Calculated properties

Formula & Space group & Case & Method & Remark & Result \\
\hline
alpha-quartz silicon(IV) oxide & #154 & vacancy–S defect pair (V$_\text{O}$–S$_\text{O}$), charge -1, spin 1/2, about C1 symmetry, nucleus: O with 2 Si at 1.60 to 1.69 Å, 1.69 Å from the atom with the most spin & HSE06 hybrid DFT & a lower, rearranged state exists & ¹⁷O principal hyperfine coupling constant (smallest in magnitude) -58.0 MHz; ¹⁷O A-tensor eigenvalue of intermediate magnitude -59.8 MHz; principal component of A(¹⁷O) with the largest absolute value -101 MHz; core correction A$_{1c}$ to the ¹⁷O Fermi-contact hyperfine coupling 10.0 MHz \\
InGaZnO$_4$ & P2/m & gallium-site technetium, Ga and Zn ordered in rows, charge +1, spin 3/2, about Cs symmetry, nucleus: Ga with 4 O at 1.88 to 1.91 Å, 3.2 Å from the atom with the most spin & HSE06 hybrid DFT & - & ⁶⁹Ga quadrupole coupling constant -10.3 MHz; electric field gradient asymmetry parameter 0.51; net unpaired spin inside the atomic Voronoi polyhedron 0.009 electrons; site-projected net spin of s character (PAW sphere) 0.005 electrons; p-orbital spin population in the atom's PAW sphere 0.004 electrons \\
otherwise H-covered 3C-SiC(001)-2×1 & - & reaction H(g) + Cl* → HCl(g) (abstraction by a radical) at a surface Si atom, H bonded to a neighbouring Si, A = 1.52 nm² per cell & r²SCAN+rVV10 & - & TS distance between the H and Cl atoms that become bonded 1.58 Å; TS bond length of the Si–Cl bond that is cleaved 2.31 Å; lower bound on the size of the imaginary frequency along the reaction coordinate at the TS 505 cm-1 \\
initially bare TiN(100), then modified (N replaced by 2 O: 2.8 per nm²) & - & recoil ejection of TiO3 from the surface, kick along the outward normal to the group TiO3 as a whole with ligands that it shared with its neighbours, which has 3 Ti-N and 8 O-Ti bonds to the surface and whose Ti lies 1.64 Å below the highest atom, 0.71 nm² cell at 0 K & r²SCAN+rVV10 on r²SCAN geometries & not checked against measurements & E$_{removal}$ (neutral TiO$_{3}$ to infinite separation, unrelaxed) 16.61 eV \\
gaseous BF(OH2) & - & name: aquafluoroboron & binary-encounter-Bethe (BEB) theory on G0W0 levels//ωB97X-D3(BJ) & not checked against measurements & Maxwellian electron-impact ionization rate coefficient at T$_{e}$ = 2 eV 9.4e-17 m³/s; Maxwellian electron-impact ionization rate coefficient at T$_{e}$ = 3 eV 8.3e-16 m³/s; Maxwellian electron-impact ionization rate coefficient at T$_{e}$ = 5 eV 5.8e-15 m³/s; Maxwellian electron-impact ionization rate coefficient at T$_{e}$ = 10 eV 3.3e-14 m³/s \\
amorphous indium-gallium oxide (1:1 In:Ga) & - & 36 In atoms, melt-quench model no. 8, without defects & HSE06 on r²SCAN geometries & such values missed their lab check, which had only other elements; a learned potential made the glass & mean abs(C_Q) of In-115 over all sites 240 MHz; average absolute nuclear quadrupole coupling constant (C_Q) of ¹¹⁵In for the 17 sites with 5-fold oxygen coordination 251 MHz; average absolute nuclear quadrupole coupling constant (C_Q) of ¹¹⁵In for the 18 sites with 6-fold oxygen coordination 233 MHz \\
AlH3(N(CH3)3) adsorbed on Al/Cu-terminated θ-CuAl2(101) & - & - & rev-vdW-DF2 & this method missed its lab check; a bond is so stretched that an adsorbate may be little more than its pieces & E$_{ad}$ (negative = bound) -1.18 eV; formation energy referenced to solid Al and gas-phase CH$_{4}$, NH$_{3}$ and H$_{2}$ 1.42 eV \\
Si$_{4}$O$_{5}$N$_{2}$-on-silicon system with (001) substrate orientation & - & O atom (bonded to 2 Si at 1.61 to 1.65 Å with an angle of 153°; 2.4 Å from the defect's centre; 0.3 Å into the amorphous Si4O5N2 from the interface) at interstitial H (charge -1; 1.0 Å into the Si from the interface) in a stack & PBEsol ΔSCF on HSE06 geometries & atoms' shifts narrowly missed their lab check; one small model of the interface; a bond of the stack has broken & ΔE$_{B}$(O 1s) relative to the same atom in the defect-free system -0.36 eV; O 1s core-level shift in the initial-state approximation, with respect to the same atom in the absence of the defect -0.35 eV; final-state contribution to the O 1s core-level shift relative to the same atom without the defect -0.01 eV \\
amorphous In-Ga-Zn-O (In:Ga:Zn = 1:3:6) & - & In atom (neighbours O at 2.10, 2.11, 2.13, 2.21 and 2.29 Å; nearest metal Zn at 3.19 Å; 4.59 Å from the defect) at an O vacancy holding one H (charge 0; as H on metal; the missing O was bonded to 1 Ga and 3 Zn; nearest metals Zn at 1.5 Å, Zn at 1.9 Å, Zn at 2.3 Å, Ga at 2.5 Å and In at 3.6 Å) & r2SCAN meta-GGA & a learned potential made the glass; it may ionize in a larger cell; this form is never the stable one in HSE06 & spin-up minus spin-down s-electron count in the atomic PAW sphere 0.006 electrons; p-orbital spin population in the atom's PAW sphere 0.004 electrons; d component of the site-projected spin magnetisation (PAW sphere) 0.001 electrons \\
amorphous In-Ga-Zn-O (In:Ga:Zn = 1:1:2) & - & In atom (with a share of the trapped electrons; neighbours O at 2.11, 2.12, 2.25 and 2.44 Å; nearest metal Ga at 2.67 Å; 4.56 Å from the defect) at interstitial H (charge -1; as a hydroxyl; nearest metals Zn at 2.5 Å, Zn at 2.6 Å, Zn at 2.6 Å, Zn at 2.6 Å and In at 2.7 Å) & r2SCAN meta-GGA & such values missed their lab check, which had only other elements; a learned potential made the glass; it may ionize in a larger cell; metals trap two of the electrons, and in HSE06 such forms are almost never as stable as charge +1; includes a lasting rearrangement of the glass & ¹¹⁵In quadrupolar coupling constant C_Q 328 MHz; quadrupolar asymmetry parameter η$_{Q}$ 0.46 \\
gas-phase protolysis Ir(MeCp)(cod) + N2H4 → Ir(NH2NH)(cod) + MeCpH & - & MeCpH: 1-methylcyclopentadiene, cod: 1,5-cyclooctadiene & PBE0-D3(BJ)//ωB97X-D3(BJ) & the same calculation in ωB97M-V missed its lab check on transition metals' reaction enthalpies & enthalpy of reaction at 298 K 144.8 kJ mol⁻¹ \\
monoclinic zirconium(IV) oxide & - & O–Ta defect pair (O$_\text{i}$–Ta$_\text{Zr}$), charge -1, atom: O with 1 Ta at 2.02 Å, 2 Zr at 2.16 to 2.25 Å and 5 O at 2.31 to 2.60 Å, part of the defect & HSE06 ΔSCF on r²SCAN geometries & such values missed their lab check & O 1s core-level shift with respect to the site-averaged pristine bulk value -0.87 eV \\